r2SCAN predicts that tetragonal strontium iridium aluminum germanide SrIrAl4Ge2 (P4/mmm) (no spin) has a density of 5.81 g/cm³, a cohesive energy of 4.54 eV/atom and a states at Fermi level of 0.183 per eV per atom. r²SCAN+rVV10 predicts that triclinic Al11O15N(0 0 1) (P1) has a surface energy of 1.83 J/m². r2SCAN gives hexagonal lanthanum germanide La5Ge3(0001) (P63/mcm) a work function of 2.19 eV. r2SCAN gives the B(i) defect in orthorhombic Fe-Ga compound Fe5Ga (Cmmm) a binding energy of one added B atom of -0.74 eV, a volume that one added B atom takes up of 8.1 Å³ and a change of the cell's net moment with one B atom added of -1.63 μB.